Computed values

compound & symmetry & method & result \\
\hline
Na2Zn2(C2O4)3·2H2O & P21/c & r2SCAN+rVV10 & V$_{zz}$ at the Na nucleus -0.88 ×10²¹ V/m²; Na-site field-gradient asymmetry parameter 0.34; absolute value of eQV_zz/h at the sodium nucleus 2.22 MHz; highest NQR transition frequency for Na 1.13 MHz; V$_{zz}$ at the Zn nucleus 4.82 ×10²¹ V/m²; Zn-site field-gradient asymmetry parameter 0.27 \\
ZnTlLiBr$_4$ & P2$_1$/m, No. 11 & r2SCAN+rVV10 & V$_{zz}$ at the Zn nucleus -2.62 ×10²¹ V/m²; Zn-site field-gradient asymmetry parameter 0.64; absolute value of eQV_zz/h at the zinc nucleus 7.74 MHz; highest NQR transition frequency for Zn 2.17 MHz \\
C$_{19}$H$_{10}$ClNO$_4$ & Cc, No. 9 & r2SCAN+rVV10 & V$_{zz}$ at the N nucleus -7.16 ×10²¹ V/m²; N-site field-gradient asymmetry parameter 0.48; absolute value of eQV_zz/h at the nitrogen nucleus 3.54 MHz; highest NQR transition frequency for N 3.08 MHz; V$_{zz}$ at the Cl nucleus 35.2 ×10²¹ V/m²; Cl-site field-gradient asymmetry parameter 0.20 \\
RuAgO$_3$ & R$\bar{3}$, No. 148 & r2SCAN & V$_{zz}$ at the O nucleus -5.08 ×10²¹ V/m²; O-site field-gradient asymmetry parameter 0.17; absolute value of eQV_zz/h at the oxygen nucleus 3.15 MHz; highest NQR transition frequency for O 0.938 MHz \\
Pt$_9$CoSc$_2$ & P4/mmm, No. 123 & r2SCAN & V$_{zz}$ at the Sc nucleus -0.01 ×10²¹ V/m²; V$_{zz}$ at the Co nucleus -3.47 ×10²¹ V/m²; Co-site field-gradient asymmetry parameter 0.00; absolute value of eQV_zz/h at the cobalt nucleus 35.3 MHz; highest NQR transition frequency for Co 7.56 MHz \\
C12H12O6P2 & P21/c & r2SCAN+rVV10 & V$_{zz}$ at the P nucleus -3.18 ×10²¹ V/m²; P-site field-gradient asymmetry parameter 0.79 \\
TcNa$_2$F$_7$ & C2/c, No. 15 & r2SCAN & V$_{zz}$ at the Na nucleus 0.67 ×10²¹ V/m²; Na-site field-gradient asymmetry parameter 0.28; absolute value of eQV_zz/h at the sodium nucleus 1.69 MHz; highest NQR transition frequency for Na 0.857 MHz; V$_{zz}$ at the Tc nucleus -10.2 ×10²¹ V/m²; Tc-site field-gradient asymmetry parameter 0.51 \\
LaRh2SbP & P4/nmm & r2SCAN & V$_{zz}$ at the La nucleus -3.98 ×10²¹ V/m²; La-site field-gradient asymmetry parameter 0.00; absolute value of eQV_zz/h at the lanthanum nucleus 19.8 MHz; highest NQR transition frequency for La 4.25 MHz; V$_{zz}$ at the Sb nucleus -0.63 ×10²¹ V/m²; Sb-site field-gradient asymmetry parameter 0.00 \\
CuYBaTe$_2$Se & Cmcm, No. 63 & r2SCAN+rVV10 & V$_{zz}$ at the Cu nucleus 0.38 ×10²¹ V/m²; Cu-site field-gradient asymmetry parameter 0.81; absolute value of eQV_zz/h at the copper nucleus 2.01 MHz; highest NQR transition frequency for Cu 1.11 MHz; V$_{zz}$ at the Te nucleus 11.2 ×10²¹ V/m²; Te-site field-gradient asymmetry parameter 0.15 \\
GaYCs$_2$Br$_6$ & P2$_1$/c, No. 14 & r2SCAN+rVV10 & V$_{zz}$ at the Cs nucleus 2.92 ×10²¹ V/m²; Cs-site field-gradient asymmetry parameter 0.47; absolute value of eQV_zz/h at the cesium nucleus 0.242 MHz; highest NQR transition frequency for Cs 0.051 MHz; V$_{zz}$ at the Y nucleus 0.42 ×10²¹ V/m²; Y-site field-gradient asymmetry parameter 0.87 \\
Al$_2$GaCu$_2$Ba & Cmcm, No. 63 & r2SCAN & V$_{zz}$ at the Al nucleus 2.27 ×10²¹ V/m²; Al-site field-gradient asymmetry parameter 0.63; absolute value of eQV_zz/h at the aluminum nucleus 8.03 MHz; highest NQR transition frequency for Al 2.26 MHz \\
InPt$_5$Mg$_2$ & Pbam, No. 55 & r2SCAN & V$_{zz}$ at the Mg nucleus -0.44 ×10²¹ V/m²; Mg-site field-gradient asymmetry parameter 0.71; absolute value of eQV_zz/h at the magnesium nucleus 2.12 MHz; highest NQR transition frequency for Mg 0.588 MHz; V$_{zz}$ at the In nucleus -5.83 ×10²¹ V/m²; In-site field-gradient asymmetry parameter 0.94 \\
NpAc$_2$Cs$_3$Se$_6$ & C2/m, No. 12 & r2SCAN+rVV10 & V$_{zz}$ at the Ac nucleus 12.4 ×10²¹ V/m²; Ac-site field-gradient asymmetry parameter 0.05 \\
Hf$_2$AsPS$_2$ & Imm2, No. 44 & r2SCAN & V$_{zz}$ at the Hf nucleus -6.46 ×10²¹ V/m²; Hf-site field-gradient asymmetry parameter 0.76; absolute value of eQV_zz/h at the hafnium nucleus 526 MHz; highest NQR transition frequency for Hf 106 MHz; V$_{zz}$ at the As nucleus 19.0 ×10²¹ V/m²; As-site field-gradient asymmetry parameter 0.60 \\
Cs2Rb3InCl6 & C2/m & r2SCAN+rVV10 & V$_{zz}$ at the Cs nucleus 1.69 ×10²¹ V/m²; Cs-site field-gradient asymmetry parameter 0.94; absolute value of eQV_zz/h at the cesium nucleus 0.140 MHz; highest NQR transition frequency for Cs 0.027 MHz; V$_{zz}$ at the In nucleus -0.76 ×10²¹ V/m²; In-site field-gradient asymmetry parameter 0.78 \\
C$_{13}$H$_{13}$BrN$_2$O$_5$ & P2$_1$, No. 4 & r2SCAN+rVV10 & V$_{zz}$ at the Br nucleus 72.1 ×10²¹ V/m²; Br-site field-gradient asymmetry parameter 0.02; absolute value of eQV_zz/h at the bromine nucleus 538 MHz; highest NQR transition frequency for Br 269 MHz \\
Ti2FeIr2CuAl2 & P-4m2 & r2SCAN & V$_{zz}$ at the Al nucleus -0.48 ×10²¹ V/m²; Al-site field-gradient asymmetry parameter 0.84; absolute value of eQV_zz/h at the aluminum nucleus 1.70 MHz; highest NQR transition frequency for Al 0.463 MHz \\
thallium bismuth ditelluride & R$\bar{3}$m, No. 166 & r2SCAN+rVV10 & V$_{zz}$ at the Te nucleus -1.49 ×10²¹ V/m²; Te-site field-gradient asymmetry parameter 0.00 \\
C$_6$H$_{12}$N$_2$O$_8$S$_3$Zn & P2$_1$, No. 4 & r2SCAN+rVV10 & V$_{zz}$ at the Zn nucleus 1.71 ×10²¹ V/m²; Zn-site field-gradient asymmetry parameter 0.82; absolute value of eQV_zz/h at the zinc nucleus 5.06 MHz; highest NQR transition frequency for Zn 1.38 MHz \\
FeTeO$_3$F & P2$_1$/c, No. 14 & r2SCAN+U & V$_{zz}$ at the Fe nucleus -1.95 ×10²¹ V/m²; Fe-site field-gradient asymmetry parameter 0.45; V$_{zz}$ at the Te nucleus -45.6 ×10²¹ V/m²; Te-site field-gradient asymmetry parameter 0.22; V$_{zz}$ at the F nucleus 5.59 ×10²¹ V/m²; F-site field-gradient asymmetry parameter 0.81 \\
Sc2MnB6 & Pbam & r2SCAN & V$_{zz}$ at the Mn nucleus 7.03 ×10²¹ V/m²; Mn-site field-gradient asymmetry parameter 0.78; absolute value of eQV_zz/h at the manganese nucleus 56.1 MHz; highest NQR transition frequency for Mn 15.4 MHz \\
Co8In & I4/mmm & r2SCAN & V$_{zz}$ at the In nucleus 0.51 ×10²¹ V/m²; In-site field-gradient asymmetry parameter 0.00; absolute value of eQV_zz/h at the indium nucleus 9.52 MHz; highest NQR transition frequency for In 1.59 MHz \\
C$_9$H$_{17}$NO$_2$ & P$\bar{1}$, No. 2 & r2SCAN+rVV10 & V$_{zz}$ at the N nucleus 2.53 ×10²¹ V/m²; N-site field-gradient asymmetry parameter 0.21; absolute value of eQV_zz/h at the nitrogen nucleus 1.25 MHz; highest NQR transition frequency for N 1.01 MHz \\
C6H6Br2 & P3221 & r2SCAN+rVV10 & V$_{zz}$ at the Br nucleus 99.5 ×10²¹ V/m²; Br-site field-gradient asymmetry parameter 0.01; absolute value of eQV_zz/h at the bromine nucleus 742 MHz; highest NQR transition frequency for Br 371 MHz \\